Calculated properties

parallel bilayer of GaSe-type AlSe on ZrS2 in AbC CaaC stacking, sites labeled bottom to top, uppercase for anions and lowercase for cations, strained to the same lattice parameter | optB86b-vdW (remark: not checked against measurements; sensitive to the choice of valence shells) | energy relative to AbC AbbA stacking: 72.33 meV per unit cell | interlayer spacing between the facing atomic planes: 3.628 Å
surface step SiH<sub>3</sub>CH<sub>3</sub>* → CH<sub>3</sub>* + SiH<sub>3</sub>* on Si-terminated tetragonal MoSi<sub>2</sub>(112) with a preadsorbed PF<sub>3</sub> coverage of 4.0 nm⁻², in-plane cell area 1.24 nm² | rev-vdW-DF2 (remark: this method missed its lab check on clean surfaces' barriers; the surface itself rearranges; the layer rearranges into a lower form than its reference; the layer has a lower arrangement that the search missed; counts from the reactant's rearranged layer; the top may be too high, as its layer is in a higher form than the reactant's; the search may have missed a lower arrangement of the layer; only an estimate, as no saddle converged) | activation barrier from the adsorbed reactant: 2.09 eV
Ge at the Rh(111)/TiN(111) coincidence interface with Ti-terminated TiN, one solute atom per 1.00 nm², with TiN strained -0.4% and -0.4% to fit a 16:13 surface-cell match at 13.9° rotation | RPBE (remark: the same calculation in r2SCAN missed its lab check; an idealized interface, with no sites tried inside the TiN; the conductor would break within itself first) | Rice-Wang change in the work of separation per solute atom (negative if embrittling) (solute on the Rh fracture surface): -0.80 eV
alpha-cristobalite SiO<sub>2</sub> (101) surface carrying 4.9 × 10¹⁴ single silanols/cm², band of the Hf-O stretch of OH bonded to Hf (mixed with the motion of the slab's own bonds; the highest in wavenumber of 3 such; one mode per cell) at the reacting site before the step Hf-O-H* + TiCl4 → Hf-O-TiCl3* + HCl (earlier: HfCl4 binds at O-H and loses Cl as HCl, then H2O replaces the grafted group's Cl with OH, releasing HCl (three times)), in-plane cell area of 1.6 nm² | GGA-PBEsol (remark: not checked against measurements; less sure, as it couples to atoms that were held; rough, from few k-points) | infrared intensity (per cell, summed over both in-plane directions): 120 km/mol